Computed values

rock-salt lead selenide, +1.6% biaxial strain in the (001) plane, other dimensions held / DFT-r2SCAN (remark: without LO-TO splitting) / top optical phonon: 26 cm⁻¹ [measured: unstrained PbSe (NaCl type, Fm-3m): zone-centre TO phonon 44 cm⁻¹ (77 K)]